HfAgCu (space group P4/nmm) / PET-OMat-S (machine-learned potential) / mean atomic volume: 17 Å³ per atom
HfTa₂ (space group P6/mmm) / LDA (VWN) / DOS within ~0.2 eV of EF: 1.363 states/eV per atom / mean Fermi speed: 3.149 10⁵ m/s
BaSnS₂ (space group Pm) / WC / E_f: -1.3 eV atom⁻¹
NiZnAs (space group F4̄3m) / GGA-PBEsol / lowest optical-branch frequency at the BZ center (negative for an imaginary mode): 159.2 cm⁻¹ / electron-phonon mass enhancement parameter λ: 0.467 / mean free path of electrons at 300 K: 7.734 nm
RuCuTi₂ (space group Fm3̄m) / DFT-LDA (remark: without LO-TO splitting) / highest optical phonon frequency at Γ: 259 cm⁻¹
Hf₂PTe₂ (space group R3̄m), same cell size and shape as Hf₂PSe₂ / HISS+SOC / DOS within ~0.2 eV of EF: 0.274 states/eV per atom
PbZnSSe (space group P6₃mc), external pressure of 1 GPa / r2SCAN+rVV10 (remark: without LO-TO splitting) / highest optical phonon frequency at Γ: 267 cm⁻¹
NaLa₂NbO₆ (space group R3) / MACE-MPA-0 (machine-learned potential) / mean atomic volume: 15 Å³ per atom